Computed values

HSE06 predicts that a tungsten–strontium defect pair (W_Hf–Sr_Hf) in ordered Hf0.5Zr0.5O2 [Pc] (alloy with ordered site occupancies, energetically preferred defect structure taken separately for each charge) (remark: not checked against measurements) has a relaxation volume ΔV_rel of the -1 charge state, Fermi energy at the valence band edge of 9.9 Å³ and a defect relaxation volume in charge state -1 at EF = E_CBM of 8.2 Å³.
r2SCAN+rVV10 predicts that polar orthorhombic (Pca21) ZrO2 with Ge on 3.12% of the cation sites and Ce on 3.12% of the cation sites (stress-free, one quasi-random Zr30GeCeO64 cell, single domain, axis 1 the long one and 3 along the polarization as counted from fluorite) (remark: not checked against measurements) has an elastic stiffness C11 of 342 GPa, an elastic stiffness C22 of 378 GPa, an elastic stiffness C33 of 374 GPa, an elastic stiffness C23 of 128 GPa, an elastic stiffness C13 of 105 GPa and an elastic stiffness C12 of 134 GPa.